First-principles data

r2SCAN+rVV10 shifted to the HSE06 gap run on C7H7ClCuN (space group P21/c) finished: onset of direct absorption at 1 per μm = 3.41 eV, theoretical onset above band gap = 0.05 eV, onset of direct absorption at 10 per μm = 3.47 eV, direct absorption at 589 nm = 0.00 per μm, efficiency of an ideal solar cell 0.5 μm thick by direct absorption = 1.6 %
r2SCAN+rVV10 shifted to the HSE06 gap run on K4CeY3Se8 (space group R-3m) finished: onset of direct absorption at 1 per μm = 4.77 eV, theoretical onset above band gap = 1.98 eV, onset of direct absorption at 10 per μm = 5.02 eV, direct absorption at 589 nm = 0.00 per μm, efficiency of an ideal solar cell 0.5 μm thick by direct absorption = 2.0 %
r2SCAN+rVV10 shifted to the HSE06 gap run on C12H20 (space group P-1) finished: onset of direct absorption at 1 per μm = 5.04 eV, theoretical onset above band gap = 0.01 eV, onset of direct absorption at 10 per μm = 5.46 eV, direct absorption at 589 nm = 0.00 per μm, efficiency of an ideal solar cell 0.5 μm thick by direct absorption = 0.0 %
r2SCAN+rVV10 shifted to the HSE06 gap run on HfP2S6 (space group Fdd2) finished: onset of direct absorption at 1 per μm = 3.36 eV, theoretical onset above band gap = 0.12 eV, onset of direct absorption at 10 per μm = 3.40 eV, direct absorption at 589 nm = 0.00 per μm, efficiency of an ideal solar cell 0.5 μm thick by direct absorption = 1.8 %
r2SCAN+U shifted to the HSE06 gap run on AcMnAsO6 (space group P312) finished: onset of direct absorption at 1 per μm = 4.33 eV, theoretical onset above band gap = 0.07 eV, onset of direct absorption at 10 per μm = 4.41 eV, direct absorption at 589 nm = 0.00 per μm, efficiency of an ideal solar cell 0.5 μm thick by direct absorption = 0.0 %
r2SCAN+rVV10 shifted to the HSE06 gap run on C4H16Cl2CuN4O8 (space group P-1) finished: onset of direct absorption at 1 per μm = 6.42 eV, theoretical onset above band gap = 2.44 eV, onset of direct absorption at 10 per μm = 6.98 eV, direct absorption at 589 nm = 0.00 per μm, efficiency of an ideal solar cell 0.5 μm thick by direct absorption = 0.0 %
r2SCAN shifted to the HSE06 gap run on KPuO4 (potassium plutonium oxide) (space group C2/c) finished: onset of direct absorption at 1 per μm = 3.33 eV, theoretical onset above band gap = 0.11 eV, onset of direct absorption at 10 per μm = 3.47 eV, direct absorption at 589 nm = 0.00 per μm, efficiency of an ideal solar cell 0.5 μm thick by direct absorption = 2.0 %
r2SCAN+rVV10 shifted to the HSE06 gap run on Rb3AuS2 (rubidium gold sulfide) (space group R-3c) finished: onset of direct absorption at 1 per μm = 3.80 eV, theoretical onset above band gap = 0.49 eV, onset of direct absorption at 10 per μm = 4.15 eV, direct absorption at 589 nm = 0.00 per μm, efficiency of an ideal solar cell 0.5 μm thick by direct absorption = 0.5 %